Computed values

BaCaAu2 (Fm-3m), (110) surface, 10.7 Å thick by DFT-HSE06 (remark: doubtful) -> density of states within about 0.2 eV of the Fermi level 0.444 states/eV per atom
Ir7Rh3 (C2/m), (110) surface, 11.0 Å thick by DFT-r2SCAN -> density of states within about 0.2 eV of the Fermi level 1.161 states/eV per atom
NbTi2C3 (P-3m1), (10-10) surface, 10.7 Å thick by OFR2 -> density of states within about 0.2 eV of the Fermi level 0.282 states/eV per atom
RhB (P63/mmc) by DFT-PBEsol -> density of states within about 0.2 eV of the Fermi level 0.131 states/eV per atom
Ir3Rh (I4/mmm) by HISS -> density of states within about 0.2 eV of the Fermi level 0.682 states/eV per atom
InGeTe3 (P2_1/m) by optB86b-vdW -> density of states within about 0.2 eV of the Fermi level 0.360 states/eV per atom
Co2NiAg (P4mm), (110) surface, 3.7 Å thick by GAM -> density of states within about 0.2 eV of the Fermi level 1.179 states/eV per atom, spin polarisation near the Fermi level -73.11 %, largest spin moment on one atom 1.945 μB
Sc2Ni3Si (P6_3/mmc), (10-10) surface, 12.8 Å thick by SOGGA -> density of states within about 0.2 eV of the Fermi level 0.755 states/eV per atom
La2IrPd (Fm-3m), (110) surface, 5.0 Å thick by r2SCAN+SOC -> density of states within about 0.2 eV of the Fermi level 0.609 states/eV per atom
CaMg5Sn6 (C2/m), (010) surface, 14.3 Å thick by DFT-r2SCAN -> density of states within about 0.2 eV of the Fermi level 0.410 states/eV per atom
NbRu5Si4 (P4/mmm), (110) surface, 8.2 Å thick by DFT-r2SCAN -> density of states within about 0.2 eV of the Fermi level 0.448 states/eV per atom
HoB12 (Fm-3m), (001) surface, 3.7 Å thick by PBEsol+U (remark: doubtful: the cell isn't fully relaxed) -> density of states within about 0.2 eV of the Fermi level 0.541 states/eV per atom, spin polarisation near the Fermi level -33.38 %, largest spin moment on one atom 3.290 μB
Ni3Ga2Al (P-3m1), (10-10) surface, 10.5 Å thick by HSEsol -> density of states within about 0.2 eV of the Fermi level 0.340 states/eV per atom
La3Fe2N3P2 (I4/mmm), (100) surface, 7.5 Å film by DFT-PBEsol -> density of states within about 0.2 eV of the Fermi level 0.408 states/eV per atom
Ag2Cu7 (Immm), (001) surface, 12.5 Å thick by DFT-r2SCAN (remark: doubtful) -> density of states within about 0.2 eV of the Fermi level 0.330 states/eV per atom
B2 VRu (Pm-3m), (110) surface, 10.5 Å thick by DFT-r2SCAN -> density of states within about 0.2 eV of the Fermi level 1.123 states/eV per atom
Zr3Ti2N5 (I4/mmm) by DFT-r2SCAN -> density of states within about 0.2 eV of the Fermi level 0.396 states/eV per atom
Co3PdNi3 (I4mm), (100) surface, 3.8 Å thick by WC -> density of states within about 0.2 eV of the Fermi level 1.375 states/eV per atom, spin polarisation near the Fermi level -76.70 %, largest spin moment on one atom 2.000 μB
PdPtGe (P4/nmm), (100) surface, 7.7 Å film by DFT-r2SCAN -> density of states within about 0.2 eV of the Fermi level 0.391 states/eV per atom
Co3PdNi2 (P-6m2), (11-20) surface, 6.3 Å thick by DFT-HSE06 -> density of states within about 0.2 eV of the Fermi level 0.183 states/eV per atom, spin polarisation near the Fermi level 39.51 %, largest spin moment on one atom 2.242 μB
Ti6C2O (P4_2/mnm), (001) surface, 4.6 Å thick by DFT-r2SCAN -> density of states within about 0.2 eV of the Fermi level 0.962 states/eV per atom
SrIrNiZn, thin (11-20)-oriented layer, about 8 Å thick, with platinum in place of the outermost iridium by DFT-PBEsol -> density of states within about 0.2 eV of the Fermi level 0.696 states/eV per atom
face-centered cubic Zr by DFT (LDA) -> density of states within about 0.2 eV of the Fermi level 1.536 states/eV per atom, mean Fermi velocity 4.783 10⁵ m/s
La6AgIn5, thin (010)-oriented layer, ~8 Å thick ({110} of the parent cubic lattice), outermost In replaced by Al by DFT-r2SCAN -> density of states within about 0.2 eV of the Fermi level 0.962 states/eV per atom
B19 WIr by DFT-PBEsol -> density of states within about 0.2 eV of the Fermi level 0.608 states/eV per atom, mean Fermi velocity 5.888 10⁵ m/s
WRu3CoSi5 (P4mm), (110) surface, 4.1 Å thick by DFT-PBEsol -> density of states within about 0.2 eV of the Fermi level 0.670 states/eV per atom
TaW2SnS8 (Cm), freestanding sheet, 1L by rVV10 -> density of states within about 0.2 eV of the Fermi level 0.396 states/eV per atom
Ta2Pt4Ni3, thin (001)-oriented layer, slab thickness of about 8 Å, surface indexed in the ordered cell by DFT-HSE06 -> density of states within about 0.2 eV of the Fermi level 0.647 states/eV per atom
NbSn3S8 (C2/m), freestanding sheet, 1L by DFT-r2SCAN -> density of states within about 0.2 eV of the Fermi level 0.164 states/eV per atom
NiCu2Al (I-4m2), (100) surface, 7.2 Å thick by WC (remark: doubtful) -> density of states within about 0.2 eV of the Fermi level 0.403 states/eV per atom
VSn2 (I4/mcm), (101) surface, 8.3 Å film by DFT-PBEsol -> density of states within about 0.2 eV of the Fermi level 0.760 states/eV per atom
Mg4Rh2PtAu (R-3m), (10-10) surface, 5.1 Å thick by DFT-r2SCAN -> density of states within about 0.2 eV of the Fermi level 0.496 states/eV per atom